Computed values

The ligand transfer F* + SiHCl3 → Cl* + SiHFCl2, which hands Cl to a top Li atom (originally bonded to 5 F) on LiF(100) (periodic surface cell, 1.18 nm² in area) was studied in r2SCAN+rVV10, where its length of the new Cl-Li bond in the product equals 2.36 Å.